DFT results

Crystal, Space group, Case, Method, Remark, Surface energy σ [J/m2]
cubic HfPdZn2 (110), F-43m, 8.9 Å thick film, r²SCAN+rVV10, doubtful: it includes the strain energy of another functional's geometry, 1.82
monoclinic SrY4Se5 (110), C2/m, 7.7 Å thick film, PET-OMat-S (machine-learned potential), -, 0.77
orthorhombic Ba2TaAs3 (100), Cmcm, 19.2 Å thick film, r²SCAN+SOC, doubtful: it includes the strain energy of another functional's geometry, 0.62
BaCu, R-3m, "(11-20) surface, 6.6 Å film", hybrid DFT (HSE06), doubtful: it includes the strain energy of another functional's geometry, 0.47
tetragonal TiMoCu (100), P4/nmm, 7.8 Å thick film, DFT (r2SCAN), -, 2.74
β-Co2As2O7 (110), -, 5.0 Å thick film, PET-OMat-S (machine-learned potential), -, 0.48
orthorhombic Zr2Co2Al (100), Immm, 4.0 Å thick film, HSE12s, doubtful: it includes the strain energy of another functional's geometry, 1.91
Ni5As, C2/m, "(110) surface, 8.1 Å film", DFT-LDA, doubtful: it includes the strain energy of another functional's geometry, 2.13
orthorhombic SnSiO4 (010), Cmmm, 12.9 Å thick film, DFT (PBEsol), -, 1.24
tetragonal FePtNi2 (100), I-4m2, 3.6 Å thick film, PET-OMat-S (machine-learned potential), -, 2.23
hexagonal TiSe (11-20), P-6m2, 11.8 Å thick film, hybrid DFT (HSE06), doubtful: it includes the strain energy of another functional's geometry, 1.25
NaMg2AlS4, I-42m, "(100) surface, 9.0 Å film", r²SCAN+rVV10, -, 0.92
CaCu2As2, P4/nmm, "(100) surface, 8.2 Å film", SevenNet-0 (machine-learned potential), -, 0.55
Ti2MoC3, Pnma, "(001) surface, 9.1 Å film", HSEsol, doubtful: it includes the strain energy of another functional's geometry, 3.73
tetragonal Cs2Rb2OAt2 (100), I4/mmm, 11.3 Å thick film, PET-MAD-S 1.6 (machine-learned potential), -, 0.18
orthorhombic CoCrP2 (010), Pmc2_1, 11.5 Å thick film, DFT (r2SCAN), -, 2.32
hexagonal CaLaPt4In2 (11-20), P-6m2, 11.5 Å thick film, HISS, doubtful: it includes the strain energy of another functional's geometry, 1.11
monoclinic Ga2AlAs3 (010), Cc, 6.9 Å thick film, DFT-LDA, doubtful: it includes the strain energy of another functional's geometry, 0.70
tetragonal CdZn2STe2 (100), I-4m2, 6.3 Å thick film, r²SCAN+D3(BJ)-ATM, -, 0.42
orthorhombic Hf2Nb2CN2 (010), Imm2, 11.1 Å thick film, PET-OMAD-S (machine-learned potential), -, 1.70
orthorhombic ZrMnGe (010), Pnma, 3.7 Å thick film, vdW-DF-C09, doubtful: it includes the strain energy of another functional's geometry, 2.43
Cu2P, Fm-3m, "(111) surface, 15.6 Å film", BLYP, doubtful: it includes the strain energy of another functional's geometry, 0.35
tetragonal TaPt2 (110), I4/mmm, 7.2 Å thick film, DFT (r2SCAN), -, 1.92
rhombohedral GeSb2Te4 (10-11), R-3m, 3.7 Å thick film, DFT (r2SCAN), doubtful: it includes the strain energy of another functional's geometry, 0.33